DFT results

an O vacancy with added 2 H near the interface of amorphous Al2O3 on amorphous In3GaZn2O8 (0.4 Å into the amorphous Al2O3 from interface 1) was studied in TASK (remark: one site in one model; one charge is only metastable; the passivant doesn't stay bonded at the defect; its depth differs with its charge; the same calculation in HSE06 missed its lab check), where its Fermi level above the amorphous In3GaZn2O8 VBM at which charge states +3 and +2 have equal formation energy equals -0.52 eV.
Within DFT (r2SCAN), N on O's site near the interface of amorphous HfO2 on amorphous In3GaZn2O8 (6.4 Å into the amorphous In3GaZn2O8 from interface 1) (remark: one site in one model; a metastable level in HSE06; the glass itself may hold the carrier; includes a wider rearrangement of the stack; its depth differs with its charge; the same calculation in HSE06 missed its lab check) is found to have a Fermi level above the amorphous In3GaZn2O8 VBM at which charge states +4 and +3 have equal formation energy of 0.48 eV.